compound	system	theory	remark	transition-state destabilisation relative to the clean surface, both energies referenced to the gas (positive = less stable) [eV]
reaction MoCp2Cl2* → Mo(cyclo[CCHCHCHCH])CpCl2* + H* on Mo(110) precovered with 24.0 B per nm²	slab area 1.75 × 10⁻¹⁴ cm² per cell	rev-vdW-DF2	this method missed its lab check on clean surfaces' barriers; the barrier may be too high, as the path starts above the reactants' lowest state; the search may have missed a lower arrangement of the layer; it binds differently on the clean surface; further bonds break past the saddle	1.90
the reaction Rh(MeCp)(chd)* → Rh(cyclo[CH2CHCHCHCHCH])(MeCp)* + H* on Rh(211) precovered with 11.2 H per nm²	1.78 nm² cell, chd: 1,3-cyclohexadiene	rev-vdW-DF2	this method missed its lab check on clean surfaces' barriers; the barrier may be too low, as DFT didn't follow the whole path; DFT didn't follow the whole path; the clean surface's value is doubtful; it binds differently on the clean surface	0.91
CH3CH2I* → CH2CH2I* + H* on Cp-precovered Ru(0001) (1.9 Cp/nm²)	slab area 1.59 × 10⁻¹⁴ cm² per cell	RPBE//rev-vdW-DF2	the saddle is mainly another motion than the bond's breaking; a reactant or product has no intact minimum; the clean surface's cell may differ in width; the clean surface's value is doubtful; further bonds break past the saddle	0.41